Computed values

CdW₂ [Cmme, No. 67] by r2SCAN -> ρ 15.46 g/cm^3, E_coh 5.43 eV per atom, DOS at the Fermi level 0.272 per eV per atom
AgRh2O4 [P2/m] by r2SCAN -> ρ 6.25 g/cm^3, E_hull (compound itself excluded from the hull) 106 meV per atom, E_coh 4.30 eV per atom, DOS at the Fermi level 0.27 per eV per atom
BaSrTiO4 [Pnma] by r2SCAN -> ρ 5.54 g/cm^3, E_hull (compound itself excluded from the hull) 18 meV per atom, E_coh 6.14 eV per atom
AlZn₂Ru₁₆Mg [C2/m, No. 12], non-spin-polarized by r2SCAN -> ρ 10.85 g/cm^3, E_coh 5.47 eV per atom, DOS at the Fermi level 0.622 per eV per atom
Cd₂SrAs₂ [P3̄m1, No. 164] by r2SCAN -> ρ 5.93 g/cm^3, E_hull (compound itself excluded from the hull) -92 meV per atom, E_coh 2.72 eV per atom
Ti2GeO6 [P-1] by r2SCAN -> ρ 3.64 g/cm^3, E_hull (compound itself excluded from the hull) 69 meV per atom, E_coh 6.12 eV per atom
Ag₂Li₇As₃ [P6₃cm, No. 185] by r²SCAN+rVV10 -> ρ 4.14 g/cm^3, E_hull (compound itself excluded from the hull) 13 meV per atom, E_coh 2.86 eV per atom
ordered Mg₀.₄Cd₀.₆Te₀.₂Se₀.₈ [I4̄m2, No. 119] by r²SCAN+rVV10 -> ρ 4.78 g/cm^3, E_hull (compound itself excluded from the hull) 60 meV per atom, E_coh 3.02 eV per atom
SnBaSb₂ [I4/mcm, No. 140] by r²SCAN+rVV10 -> ρ 6.20 g/cm^3, E_hull (compound itself excluded from the hull) 7 meV per atom, E_coh 3.49 eV per atom, DOS at the Fermi level 0.15 per eV per atom
VAgFr₂Se₄ [Fddd, No. 70] by r²SCAN+rVV10 -> ρ 5.55 g/cm^3, E_hull (compound itself excluded from the hull) -33 meV per atom
TlF₃ [Pnma, No. 62] by r2SCAN -> ρ 8.66 g/cm^3, E_hull (compound itself excluded from the hull) -223 meV per atom, E_coh 3.19 eV per atom; vs measured: density 8.65 g/cm³ (298 K)
AlNb₃Si₂Sb₃ [Pmmn, No. 59] by r2SCAN -> ρ 7.19 g/cm^3, E_hull (compound itself excluded from the hull) 43 meV per atom, E_coh 4.85 eV per atom, DOS at the Fermi level 0.27 per eV per atom
CsGaSe3 [P21/c] by r²SCAN+rVV10 -> ρ 4.61 g/cm^3, E_hull (compound itself excluded from the hull) 5 meV per atom, E_coh 3.32 eV per atom
GaErS₃ [Ama2, No. 40] by optB86b-vdW -> ρ 4.47 g/cm^3, E_hull (compound itself excluded from the hull) 58 meV per atom
In₈Ag₈AsTe₇S₇I [P1, No. 1], non-spin-polarized by HSEsol -> ρ 5.67 g/cm^3
Ni₂Co₂Fe [P4̄m2, No. 115] by r2SCAN -> ρ 8.89 g/cm^3, E_hull (compound itself excluded from the hull) 27 meV per atom, E_coh 4.76 eV per atom, DOS at the Fermi level 0.50 per eV per atom
ScRu3Al2 [P-3m1] by r2SCAN -> ρ 7.80 g/cm^3, E_hull (compound itself excluded from the hull) 22 meV per atom, E_coh 5.66 eV per atom, DOS at the Fermi level 0.76 per eV per atom
BiCu₂Sr₂Ba₅ [Cmc2₁, No. 36] by r²SCAN+rVV10 -> ρ 4.62 g/cm^3, E_hull (compound itself excluded from the hull) 80 meV per atom, E_coh 2.84 eV per atom, DOS at the Fermi level 0.55 per eV per atom
Ta₄Cu₃O₁₂ [C2/m, No. 12] by r²SCAN+U -> ρ 6.67 g/cm^3, E_hull (compound itself excluded from the hull) 92 meV per atom
La15Pt44B16 [P4/mmm] by r2SCAN -> ρ 14.31 g/cm^3, E_hull (compound itself excluded from the hull) 47 meV per atom, E_coh 6.37 eV per atom, DOS at the Fermi level 0.23 per eV per atom
Nb₂CaO₄ [Pbcm, No. 57] by r2SCAN -> ρ 5.47 g/cm^3, E_hull (compound itself excluded from the hull) 17 meV per atom, E_coh 6.67 eV per atom
AlThLa₂C [P4/mmm, No. 123] by r2SCAN -> ρ 6.64 g/cm^3, E_hull (compound itself excluded from the hull) 83 meV per atom, E_coh 5.28 eV per atom, DOS at the Fermi level 0.48 per eV per atom
InNi₂Li₂O₅ [C2/m, No. 12] by r2SCAN -> ρ 5.78 g/cm^3, E_hull (compound itself excluded from the hull) 58 meV per atom, E_coh 4.49 eV per atom, DOS at the Fermi level 0.38 per eV per atom
Hf₇Li₈N₁₂ [C2/m, No. 12] by LDA -> ρ 8.98 g/cm^3, E_hull (compound itself excluded from the hull) 21 meV per atom